| Crystal | Space group | System | Theory | Distance of the lowest-energy site from the dislocation core centre, charge state 0 [Å] | Excess Voronoi volume of its most stable site in the clean dislocation core, for charge state 0 [%] |
|---|---|---|---|---|---|
| cubic ZnSe | F-43m | Se vacancy at the Zn-core 30° Shockley partial, Burgers vector 1/6⟨112⟩, line along ⟨110⟩, glide plane (111), core structure: glide set, unreconstructed, one defect per 16.0 Å of line | r2SCAN | 2.4 | -1.7 |